DFT results

According to PET-OMat-S (machine-learned potential), Na₂GeCl₄ (Cmmm, no. 65) has a bulk modulus B0 of 16 GPa.